Calculated properties

Calculations on Sr2FeO3 (Immm) with HISS (remark: doubtful) yield a volume of 14.9 Å³/atom. Calculations on SrAu2SiSSe3 (P1) with DFT-PBEsol yield a volume of 24.9 Å³/atom. Calculations on TiV2C2 (Immm, #71) with DFT-HSE06 yield a volume of 10.8 Å³/atom. Calculations on NiAs-type TiAs (at 8 GPa) with r2SCAN+rVV10 yield a volume of 16.6 Å³/atom.